formula  case  method  remark  result
gas-phase dissociative ionization e⁻ + Fe(dmbd)(CO)2 → Fe(dmbd)(CO) + CO⁺ + 2 e⁻  dmbd: 2,3-dimethylbutadiene  PBE0-D3(BJ)//ωB97X-D3(BJ)  not checked against measurements; a ground state's spin is unsure  thermochemical threshold energy at 0 K 15.26 eV
gas-phase dissociation MoO(OEt) → MoO + OEt  -  CCSD(T)//ωB97X-D3(BJ)  not checked against measurements; some of this molecule's thresholds have a large triples correction; a structure keeps a stray imaginary mode  bond dissociation energy at 0 K 4.63 eV
self-trapped holes (a peroxide at charge +2) in amorphous In-Ga-Zn oxide (In:Ga:Zn = 4:2:3)  on atoms within a few Å of an O site at the top of the valence band, originally bonded to Ga at 1.83 Å, Zn at 1.89 Å, Zn at 1.92 Å  HSE06  a learned potential made the glass; not checked against measurements, and a related check on crystals missed; a single hole may be bound too weakly; one site in one model  effective correlation energy U -0.90 eV
wurtzite GaN with Zn on 16.7% of the cation sites and Ta on 8.33% of the cation sites  stress-free, one quasi-random Ga36Zn8Ta4N48 cell  r2SCAN+rVV10  -  effective coordination number of N 3.9; mean bond length of N 1.958 Å